First-principles data

h-BN [P63/mmc], Be on B's site next to a vacancy of N, at the measured lattice, charge -2, atom: Be with 2 N at 1.60 Å and 2 B at 2.10 Å, part of the defect | r2SCAN ΔSCF (remark: such values missed their lab check, which had only other elements; functionals differ on Be's initial-state shifts) | initial-state Be 1s binding-energy shift with respect to the Be_B defect with charge -1 0.90 eV | Be 1s XPS shift due to final-state effects (referenced to beryllium substituting for boron in the -1 charge state) -0.77 eV